Calculated properties

When Rh2Si in Pnma is calculated with SG4, the density of states N(E) averaged over approximately E_F ± 0.4 eV is 0.677 states/eV per atom.

We ran DFT-PBEsol on a neutral In vacancy (next to 3 Ag, 5 Au and 4 In) in Au5Ag4In3 in Cm (36-atom cell) and found that its density of states N(E) averaged over approximately E_F ± 0.4 eV is 0.276 states/eV per atom.

When a neutral Nb-on-Ta antisite in Ti2TaNbC4 in Pmmm (32-atom cell) is calculated with OFR2, the density of states N(E) averaged over approximately E_F ± 0.4 eV is 0.287 states/eV per atom.

We ran DFT-PBEsol on the neutral F_i defect in IrO6Sc2 in P4_2/mnm (supercell of 36 atoms) and found that its density of states N(E) averaged over approximately E_F ± 0.4 eV is 0.580 states/eV per atom.

We ran DFT (LDA) on the Bi_V defect in NiV3 in Pm-3n (1-in-24 replacement) and found that its density of states N(E) averaged over approximately E_F ± 0.4 eV is 1.275 states/eV per atom.

When a neutral In vacancy in Pd5In in R32 (24-atom cell) is calculated with r2SCAN+SOC, the density of states N(E) averaged over approximately E_F ± 0.4 eV is 1.277 states/eV per atom.

We ran AM05 on SnPt2STe4Se in Cm and found that its density of states N(E) averaged over approximately E_F ± 0.4 eV is 0.335 states/eV per atom.

When A15 IrMo3 is calculated with MVS, the density of states N(E) averaged over approximately E_F ± 0.4 eV is 1.033 states/eV per atom.